Compound  Space group  Functional  Result  observed
C6H10S  C2/c, #15  r2SCAN+rVV10 shifted to the HSE06 gap  long-wavelength limit of the optical refractive index n_∞ 1.72; electronic dielectric constant 2.95; refractive index at 589 nm 1.75; zero-frequency electronic birefringence Δn(0) 0.250; 589 nm birefringence 0.283; reciprocal dispersive power 30  -
Sn2Ca3S7  Pbam, #55  r2SCAN shifted to the HSE06 gap  long-wavelength limit of the optical refractive index n_∞ 2.52; electronic dielectric constant 6.33; refractive index at 589 nm 2.78; zero-frequency electronic birefringence Δn(0) 0.175; 589 nm birefringence 0.246; direct absorption onset at α = 1 μm⁻¹ 1.86 eV  -
C14H13N3O3S  P21  r2SCAN+rVV10 shifted to the HSE06 gap  long-wavelength limit of the optical refractive index n_∞ 1.78; electronic dielectric constant 3.18; refractive index at 589 nm 1.83; zero-frequency electronic birefringence Δn(0) 0.188; 589 nm birefringence 0.204; reciprocal dispersive power 24  -
Pt2PdZnO6  Cmmm, #65  r2SCAN shifted to the HSE06 gap  long-wavelength limit of the optical refractive index n_∞ 2.77; electronic dielectric constant 7.66; refractive index at 589 nm 3.02; zero-frequency electronic birefringence Δn(0) 0.112; 589 nm birefringence 0.256; direct absorption onset at α = 1 μm⁻¹ 2.42 eV  -
Zn(HSeO3)2·2H2O  P21/c, #14  r2SCAN+rVV10 shifted to the HSE06 gap  long-wavelength limit of the optical refractive index n_∞ 1.74; electronic dielectric constant 3.02; refractive index at 589 nm 1.76; zero-frequency electronic birefringence Δn(0) 0.103; 589 nm birefringence 0.112; reciprocal dispersive power 43  -
KRaVS4  P21/m  r2SCAN+rVV10 shifted to the HSE06 gap  long-wavelength limit of the optical refractive index n_∞ 2.28; electronic dielectric constant 5.21; refractive index at 589 nm 2.50; zero-frequency electronic birefringence Δn(0) 0.104; 589 nm birefringence 0.172; direct absorption onset at α = 1 μm⁻¹ 2.72 eV  -
VNiCs2S4  C2/c, #15  r2SCAN+rVV10 shifted to the HSE06 gap  long-wavelength limit of the optical refractive index n_∞ 2.22; electronic dielectric constant 4.94; refractive index at 589 nm 2.51; zero-frequency electronic birefringence Δn(0) 0.397; 589 nm birefringence 0.478; direct absorption onset at α = 1 μm⁻¹ 2.12 eV  -
PdMn2Cl8  C2/m, #12  r2SCAN+U+rVV10 shifted to the HSE06 gap  long-wavelength limit of the optical refractive index n_∞ 2.19; electronic dielectric constant 4.78; refractive index at 589 nm 2.50; zero-frequency electronic birefringence Δn(0) 0.490; 589 nm birefringence 1.243; direct absorption onset at α = 1 μm⁻¹ 1.98 eV  -
HgTe  Pnma, #62  r2SCAN+rVV10 shifted to the HSE06 gap  long-wavelength limit of the optical refractive index n_∞ 3.45; electronic dielectric constant 11.9; refractive index at 589 nm 4.16; zero-frequency electronic birefringence Δn(0) 0.713; 589 nm birefringence 0.617; direct absorption onset at α = 1 μm⁻¹ 1.00 eV  HgTe (F-43m): refractive index 3.7; HgTe (zincblende, F-43m): electronic permittivity 14
C4H10N8NiS2  C2/c  r2SCAN+rVV10 shifted to the HSE06 gap  long-wavelength limit of the optical refractive index n_∞ 1.87; electronic dielectric constant 3.52; refractive index at 589 nm 1.92; zero-frequency electronic birefringence Δn(0) 0.430; 589 nm birefringence 0.472; reciprocal dispersive power 29  -
K2CsBr3  P-3m1, #164  r2SCAN+rVV10 shifted to the HSE06 gap  long-wavelength limit of the optical refractive index n_∞ 1.62; electronic dielectric constant 2.63; refractive index at 589 nm 1.65; zero-frequency electronic birefringence Δn(0) 0.004; 589 nm birefringence 0.005; reciprocal dispersive power 38  -
MnKCl3  Pm-3m, #221  r2SCAN+U shifted to the HSE06 gap  long-wavelength limit of the optical refractive index n_∞ 1.73; electronic dielectric constant 2.98; refractive index at 589 nm 1.75; reciprocal dispersive power 37; direct absorption onset at α = 1 μm⁻¹ 5.66 eV; theoretical offset of the absorption onset above the band gap 0.22 eV  -
Pa2BrCl8  C2/m, #12  r2SCAN+rVV10 shifted to the HSE06 gap  long-wavelength limit of the optical refractive index n_∞ 2.17; electronic dielectric constant 4.72; refractive index at 589 nm 1.79; zero-frequency electronic birefringence Δn(0) 0.839; 589 nm birefringence 0.468; direct absorption onset at α = 1 μm⁻¹ 0.85 eV  -
brownmillerite-type GaMnSr2O5  -  r2SCAN+U shifted to the HSE06 gap  long-wavelength limit of the optical refractive index n_∞ 1.94; electronic dielectric constant 3.77; refractive index at 589 nm 2.00; zero-frequency electronic birefringence Δn(0) 0.095; 589 nm birefringence 0.128; reciprocal dispersive power 21  -
HfSc3K3S8  R-3m, #166  r2SCAN shifted to the HSE06 gap  long-wavelength limit of the optical refractive index n_∞ 2.29; electronic dielectric constant 5.24; refractive index at 589 nm 2.44; zero-frequency electronic birefringence Δn(0) 0.193; 589 nm birefringence 0.269; direct absorption onset at α = 1 μm⁻¹ 3.37 eV  -
KTlPbS2  C2/m  r2SCAN+rVV10 shifted to the HSE06 gap  long-wavelength limit of the optical refractive index n_∞ 2.65; electronic dielectric constant 7.02; refractive index at 589 nm 3.12; zero-frequency electronic birefringence Δn(0) 0.120; 589 nm birefringence 0.155; direct absorption onset at α = 1 μm⁻¹ 1.81 eV  -